We ran PBE+D3(BJ) on BiInSb4Te9 (space group Cm) and found that its mean interlayer d-spacing is 9.939 angstrom.

When ordered InTe0.5Se0.25S0.25 (space group Cm) is calculated with PBE+D3(BJ), the mean interlayer d-spacing is 8.376 angstrom.

We ran r²SCAN+D3(BJ) on SbPO4 (space group P21/m) and found that its mean interlayer d-spacing is 5.038 angstrom.

When In2Sb2Se3Te3 (space group Cm) is calculated with PBE+D3(BJ), the mean interlayer d-spacing is 9.435 angstrom.

We ran PBE+D3(BJ) on NbWSe4 (space group Cm) and found that its mean interlayer d-spacing is 6.221 angstrom.

When ordered MoS1.5Te0.5 (space group Cm) is calculated with r²SCAN+D3(BJ), the mean interlayer d-spacing is 6.502 angstrom.

When AuTlI4 (space group P21/c) is calculated with rev-vdW-DF2, the mean interlayer d-spacing is 5.950 angstrom.

When TaWMoS6 (space group Cm) is calculated with PBE+D3(BJ), the mean interlayer d-spacing is 5.903 angstrom.